crystal; symmetry; system; method; remark; result
PSSb2Sc4; P2/m, monoclinic; neutral sulfur-on-phosphorus antisite (S_P), supercell size: 32 atoms, reference: pure elements; HSE06; doubtful: it includes the strain energy of another functional's geometry; defect formation energy -0.45 eV
GeNbTi; I4/mmm, tetragonal; tin replacing niobium (Sn_Nb), 1 out of 10; PBEsol; -; density of electronic states g(E) within roughly 0.4 eV on either side of the Fermi level 0.584 states/eV per atom
Au3Cu2Pd3; Immm, orthorhombic; (100) surface plane, d_slab = 7.8 Å; PET-MAD-S 1.6 (machine-learned potential); -; surface energy γ 1.51 J m-2
Ti5Co6Zn; Immm; -; PBEsol; -; E_form -0.41 eV per atom
Bi2Rh3S2; I2_13, cubic; neutral sulfur-on-rhodium antisite (S_Rh), 28-atom supercell; PBEsol; -; density of electronic states g(E) within roughly 0.4 eV on either side of the Fermi level 0.478 states/eV per atom
AgAu5; P-6m2, hexagonal; gallium replacing gold (Ga_Au) (site 3 of 3), with 5% gallium; TASK; doubtful: the k-mesh, or the interpolation on it, may be too coarse; density of electronic states g(E) within roughly 0.4 eV on either side of the Fermi level 0.302 states/eV per atom
Ga3Al5N7P; P3m1; neutral Al-on-Ga antisite (site 1 of 3), 48-atom cell, from the pure elements; BLYP; doubtful: it includes the strain energy of another functional's geometry; defect formation energy -2.54 eV
Mg2Cd2S3Te; P3m1; (11-20) surface, 6.3 Å film; HSE06; -; "average distance from each atom to its closest neighbor 2.477 angstrom; extent of the slab's atomic coordinates along the surface normal 5.170 angstrom; shortest nearest-neighbor distance 2.355 angstrom"
Mg4Sr; I4/m, tetragonal; (101) surface plane, d_slab = 12.8 Å; r2SCAN; -; work function 3.52 eV
HgSe2Te; -; arsenic replacing selenium (As_Se) in a sheet, 1 out of 24; LDA; -; ionization potential (IP) 5.48 eV
IrLaPtSi2; P4/nmm, tetragonal; (100) surface plane, d_slab = 4.2 Å; PBEsol; -; work function 4.08 eV
InGaAl4As6; P3m1; neutral Al vacancy (site 4 of 4), 48-atom cell; HSE06; doubtful: the moment doesn't fit the electron count, so bands are partly filled on this k-mesh; "theoretical maximum bandgap in the neighbourhood of the Fermi energy 0.557 eV; theoretical energy gap between occupied and unoccupied states 0.000 eV; total magnetic moment per cell 2 Bohr magnetons; highest spin magnetic moment among all atomic sites 0.322 Bohr magnetons"